First-principles data

* alpha-cristobalite SiO2 (101) surface carrying 4.9 × 10¹⁴ single silanols/cm², band of the O-H stretch of hydrogen-bonded OH bonded to Hf (mixed with the O-H stretch of weakly hydrogen-bonded OH bonded to Si; one mode per cell) at the reacting site after the step O-HfBr3* + H2O → O-HfBr2(OH)* + HBr (earlier: HfBr4 binds at O-H and loses Br as HBr), supercell cross-section 1.6 nm²: PBEsol (remark: not checked against measurements; the product may have lower forms) infrared intensity per cell for polarization perpendicular to the surface 120 km/mol